HSE06 on r2SCAN geometries gives InP (indium phosphide) [F-43m] (in shear on (110) along [001], other stresses relaxed) (remark: on a coarse k-mesh that may miss the band edges) a band-gap energy at the highest point of the r2SCAN stress–strain curve of 0.00 eV. HSE06 gives the Σ9 (221)[1-10] symmetric tilt grain boundary in diamond-cubic Ge (remark: from thin grains and few k-points, so it can be tenths of an eV off) a calculated electronic band gap of 1.05 eV, a topmost occupied level with respect to the bulk VBM of -0.10 eV and a lowest unoccupied state energy referenced to the bulk conduction-band minimum of 0.23 eV. dielectric-dependent range-separated hybrid r2SCAN predicts that free-standing monolayer GeSe (puckered) has a calculated electronic band gap of 2.65 eV. r²SCAN predicts that cleavage on the (10-11) plane of SiC (silicon carbide) [P63mc] (4H polytype, cut between atomic planes 0.48 Å apart, with Si outermost on one side and C on the other) (remark: on a k-mesh that may miss the band edges) has a calculated band gap at a rigid opening of 1.4 Å of 0.00 eV, a calculated band gap at a rigid opening of 1.9 Å of 0.04 eV, a calculated band gap at a rigid opening of 2.6 Å of 0.25 eV and a calculated band gap at a rigid opening of 3.6 Å of 0.28 eV. HSE06 on r2SCAN geometries gives Si3N4 (silicon nitride) [P63/m] (β-Si3N4-type structure, in biaxial tension in (0001), equal strains in the plane, free along its normal) (remark: on a coarse k-mesh that may miss the band edges) a band-gap energy at the highest point of the r2SCAN stress–strain curve of 2.14 eV. HSE06 gives free-standing monolayer 1T-ZrSe2 a calculated electronic band gap of 1.21 eV. HSE06 on r2SCAN geometries gives Si [Fd-3m] (under a constant hydrostatic tension of 2 GPa, in shear on (111) along [11-2], other stresses relaxed, stress and strain counted from the hydrostatic state) (remark: on a coarse k-mesh that may miss the band edges) a band-gap energy at the highest point of the r2SCAN stress–strain curve of 0.00 eV. HSE06 on r2SCAN geometries predicts that ZnO (zinc oxide) [P63mc] (wurtzite structure, in shear on (0001) along [2-1-10], other stresses relaxed) (remark: on a coarse k-mesh that may miss the band edges) has a band-gap energy at the highest point of the r2SCAN stress–strain curve of 2.27 eV. r²SCAN predicts that BAs (boron arsenide) [F-43m] (in tension along [110], other stresses relaxed) (remark: on a k-mesh that may miss the band edges) has a calculated band gap at 0% tensile strain of 1.37 eV, a calculated band gap at 1% tensile strain of 1.25 eV, a calculated band gap at 2.5% tensile strain of 1.06 eV, a calculated band gap at 5% tensile strain of 0.72 eV, a calculated band gap at 7.5% tensile strain of 0.36 eV and a calculated band gap at 10% tensile strain of 0.00 eV. r²SCAN gives GaN (gallium nitride) [P63mc] (wurtzite structure, in shear on (0001) along [2-1-10], other stresses relaxed) (remark: on a k-mesh that may miss the band edges) a calculated energy gap Eg at a shearing strain of 0% of 2.31 eV, a calculated energy gap Eg at a shearing strain of 1.4% of 2.28 eV, a calculated energy gap Eg at a shearing strain of 3.5% of 2.21 eV, a calculated energy gap Eg at a shearing strain of 7% of 2.08 eV, a calculated energy gap Eg at a shearing strain of 10.5% of 1.94 eV and a calculated energy gap Eg at a shearing strain of 14% of 1.80 eV. HSE06 gives the (311) twin boundary in rutile TiO2 (remark: from thin grains and few k-points, so it can be tenths of an eV off; the two grains' band edges are offset, which narrows the gap; may depend on the cell's size) a calculated electronic band gap of 3.58 eV, a topmost occupied level with respect to the bulk VBM of -0.14 eV and a lowest unoccupied state energy referenced to the bulk conduction-band minimum of 0.09 eV. HSE06 on r2SCAN geometries predicts that C (carbon) [Fd-3m] (in hydrostatic tension) (remark: on a coarse k-mesh that may miss the band edges) has a band-gap energy at the highest point of the r2SCAN stress–strain curve of 4.11 eV. r²SCAN predicts that BN (boron nitride) [F-43m] (in shear on (111) along [11-2], other stresses relaxed) (remark: on a coarse k-mesh that may miss the band edges) has a band-gap energy at the highest point of the r2SCAN stress–strain curve of 1.26 eV. dielectric-dependent range-separated hybrid r2SCAN gives free-standing monolayer MoS2 (2H) under 2% biaxial compression a calculated electronic band gap of 3.01 eV. PBEsol predicts that the Σ9 (114)[1-10] symmetric tilt grain boundary in rock-salt MgO (remark: from thin grains and few k-points, so it can be tenths of an eV off) has a calculated electronic band gap of 2.73 eV. r²SCAN gives cleavage on the (110) plane of InSb (indium antimonide) [F-43m] (cut between atomic planes 2.32 Å apart, with In and Sb outermost on both sides) (remark: on a k-mesh that may miss the band edges) a calculated band gap at a rigid opening of 1.05 Å of 0.07 eV, a calculated band gap at a rigid opening of 1.4 Å of 0.08 eV, a calculated band gap at a rigid opening of 1.9 Å of 0.11 eV, a calculated band gap at a rigid opening of 2.6 Å of 0.17 eV and a calculated band gap at a rigid opening of 3.6 Å of 0.25 eV. HSE06 on r2SCAN geometries gives InAs (indium arsenide) [F-43m] (in tension along [100], other stresses relaxed) (remark: on a coarse k-mesh that may miss the band edges) a band-gap energy at the highest point of the r2SCAN stress–strain curve of 0.00 eV. dielectric-dependent range-separated hybrid r2SCAN gives free-standing monolayer 1T-SnS2 a calculated electronic band gap of 3.58 eV. r²SCAN predicts that a (-211) twinning interface in monoclinic HfO2 (remark: from thin grains and few k-points, so it can be tenths of an eV off; the two grains' band edges are offset, which narrows the gap) has a calculated electronic band gap of 4.39 eV. r²SCAN gives LiNbO3 (lithium niobate) [R3c] (LiNbO3-type structure, in shear on (0001) along [-1100], other stresses relaxed) (remark: on a k-mesh that may miss the band edges) a calculated energy gap Eg at a shearing strain of 17.5% of 4.14 eV, a calculated energy gap Eg at a shearing strain of 18.9% of 4.14 eV, a calculated energy gap Eg at a shearing strain of 21% of 4.14 eV and a calculated energy gap Eg at a shearing strain of 24.5% of 4.16 eV. r²SCAN gives an ordered alloy with Y on 1 of 8 Al sites in AlN [P63mc] (wurtzite structure, neutral Al7YN8 cell of symmetry P3m1, in shear on (10-10) along [-12-10], other stresses relaxed) (remark: on a k-mesh that may miss the band edges) a calculated bandgap Eg under 17.5% shear deformation (lowest empty minus highest filled level, zero when the guest atom adds free electrons or holes) of 3.50 eV, a calculated bandgap Eg under 21% shear deformation (lowest empty minus highest filled level, zero when the guest atom adds free electrons or holes) of 3.40 eV, a calculated bandgap Eg under 24.5% shear deformation (lowest empty minus highest filled level, zero when the guest atom adds free electrons or holes) of 3.31 eV and a calculated bandgap Eg under 28% shear deformation (lowest empty minus highest filled level, zero when the guest atom adds free electrons or holes) of 3.23 eV. r²SCAN predicts that GaAs (gallium arsenide) [F-43m] (in biaxial tension in (100), equal strains in the plane, free along its normal) (remark: on a coarse k-mesh that may miss the band edges) has a band-gap energy at the highest point of the r2SCAN stress–strain curve of 0.00 eV. r2SCAN+rVV10 predicts that free-standing monolayer antimonene (buckled honeycomb) has a calculated electronic band gap of 1.50 eV. PBEsol gives a (100) twinning interface in monoclinic ZrO2 (remark: from thin grains and few k-points, so it can be tenths of an eV off) a calculated electronic band gap of 3.63 eV. r2SCAN+rVV10 predicts that cleavage on the (0001) plane of Sb2Te3 (antimony telluride) [R-3m] (tetradymite structure, cut between atomic planes 2.98 Å apart, with Te outermost on both sides) (remark: on a k-mesh that may miss the band edges) has a calculated band gap at a rigid opening of 1.05 Å of 0.50 eV, a calculated band gap at a rigid opening of 1.4 Å of 0.52 eV, a calculated band gap at a rigid opening of 1.9 Å of 0.54 eV, a calculated band gap at a rigid opening of 2.6 Å of 0.56 eV and a calculated band gap at a rigid opening of 3.6 Å of 0.57 eV. r²SCAN gives Al2O3 (alumina) [R-3c] (corundum-type structure, in biaxial tension in (10-10), equal strains in the plane, free along its normal) (remark: on a k-mesh that may miss the band edges; past the first instability in r2SCAN) a calculated Eg (ε_biaxial = 12%) of 4.47 eV. r²SCAN predicts that cleavage on the (110) plane of GaP (gallium phosphide) [F-43m] (cut between atomic planes 1.93 Å apart, with Ga and P outermost on both sides) (remark: on a k-mesh that may miss the band edges) has a calculated band gap at a rigid opening of 1.4 Å of 1.08 eV, a calculated band gap at a rigid opening of 1.9 Å of 0.88 eV, a calculated band gap at a rigid opening of 2.6 Å of 0.80 eV and a calculated band gap at a rigid opening of 3.6 Å of 0.79 eV. HSE06 predicts that free-standing monolayer GaTe has a calculated electronic band gap of 2.17 eV. r²SCAN predicts that cleavage on the (0001) plane of SiO2 (silica) [P3121] (α-quartz structure, cut between atomic planes 0.54 Å apart, with O outermost on both sides) (remark: on a k-mesh that may miss the band edges) has a calculated band gap at a rigid opening of 0.15 Å of 6.40 eV, a calculated band gap at a rigid opening of 0.3 Å of 5.98 eV, a calculated band gap at a rigid opening of 0.45 Å of 5.48 eV, a calculated band gap at a rigid opening of 0.5 Å of 5.29 eV, a calculated band gap at a rigid opening of 0.6 Å of 4.90 eV and a calculated band gap at a rigid opening of 0.8 Å of 4.13 eV.